DFT results

Task: estimate the r2SCAN result for Br6 Cr1 Cs2 Li1 in P-3m1.
Answer: hole effective mass mh* harmonically averaged over directions 1.485 m0 and largest single-site spin moment (m_max) 3.034 Bohr magnetons